First-principles data

| compound | space group | theory | result |
|---|---|---|---|
| tetragonal Ca₂FeO₄ | No. 139 | r²SCAN+U | magnetisation 0.56 T; spin polarisation at Fermi level 100 % |
| trigonal Ba₃CrPu₂O₉ | No. 164 | DFT-r2SCAN | magnetisation 0.21 T |
| trigonal Sr₃ScTi₂O₉ | No. 164 | DFT-r2SCAN | magnetisation 0.062 T; spin polarisation at Fermi level -73 % |
| hexagonal Sc₂S | No. 186 | DFT-r2SCAN | magnetisation 0.031 T; spin polarisation at Fermi level 46 % |
| rhombohedral ScZr₂Ni₉ | No. 166 | DFT-r2SCAN | magnetisation 0.045 T; spin polarisation at Fermi level -44 % |
| orthorhombic Ba₂SrCa | No. 47 | DFT-r2SCAN | magnetisation 0.010 T; spin polarisation at Fermi level -4 % |
| tetragonal LiGdCr₂O₈ | No. 119 | DFT-r2SCAN | magnetisation 0.52 T |
| orthorhombic La₇Ru₂Sn₂ | No. 44 | DFT-r2SCAN | magnetisation 0.040 T; spin polarisation at Fermi level 18 % |
| cubic Ag₄MnCl₆F | No. 216 | r²SCAN+U+rVV10 | magnetisation 0.15 T; spin polarisation at Fermi level 100 % |
| monoclinic CrP₂O₇ | No. 15 | r²SCAN+U | magnetisation 0.20 T |
| rhombohedral Rb₃Ac₃PaSe₈ | No. 166 | r²SCAN+rVV10 | magnetisation 0.021 T |
| RbTlPuF6 | P-31c | r²SCAN+U | magnetisation 0.25 T |
| monoclinic CaAg₂GaF₈ | No. 10 | DFT-r2SCAN | magnetisation 0.067 T |
| monoclinic RbCuRhCl₆ | No. 5 | r²SCAN+rVV10 | magnetisation 0.048 T |
| TlGdW2O8 | P-3m1 | DFT-r2SCAN | magnetisation 0.34 T |
| orthorhombic La₆Zn₂Ga | No. 69 | DFT-r2SCAN | magnetisation 0.13 T; spin polarisation at Fermi level 16 % |
| Ni5Rh2Pt5 | C2/m | DFT-r2SCAN | magnetisation 0.62 T; spin polarisation at Fermi level -49 % |
| cubic (NH₄)₂NbCl₆ | No. 225 | r²SCAN+rVV10 | magnetisation 0.049 T |
| Ni3FeSe4 | P-43m | DFT-r2SCAN | magnetisation 0.008 T; spin polarisation at Fermi level 75 % |
| trigonal YHgTc₂O₈ | No. 164 | r²SCAN+rVV10 | magnetisation 0.049 T; spin polarisation at Fermi level 93 % |
| monoclinic KNaVO₃ | No. 15 | r²SCAN+U | magnetisation 0.14 T |
| ZrCo4Zn | F-43m | DFT-r2SCAN | magnetisation 0.84 T; spin polarisation at Fermi level -60 % |
| triclinic C₁₂H₁₆N₂NiO₈ | No. 2 | r²SCAN+rVV10 | magnetisation 0.071 T |
| Ag2Cr3NbS8 | C2 | DFT-r2SCAN | magnetisation 0.39 T |